First-principles data

With HSE06, we obtain for Cd3AsI3 [#8] a calculated least direct gap of 1.74 eV. Calculations on Li2ZrBr4Cl2 [#9] with HSE06 yield a calculated least direct gap of 4.07 eV. Calculations on Li2SiS3 [#36] with r2SCANh yield a calculated least direct gap of 4.35 eV, a density of 1.96 g/cm³ and an energy above competing phases of -8 meV/atom. As measured, it has a density of 1.97 g/cm³ (equilibrium orthorhombic, calculated from lattice parameters). Calculations on Cs3Fe2Cl9 [#164] with r2SCAN+U+rVV10 yield a calculated least direct gap of 2.31 eV. With HSE06, we obtain for Cs2LiBiF6 [Fm-3m] a calculated least direct gap of 6.84 eV. With r2SCAN, we obtain for MgCN2 [#166] a calculated least direct gap of 5.21 eV. With HSE06, we obtain for CsYCd2Te4 [#156] a calculated least direct gap of 2.03 eV. With HSE06, we obtain for CuB3As2S2 [#31] a calculated least direct gap of 0.58 eV.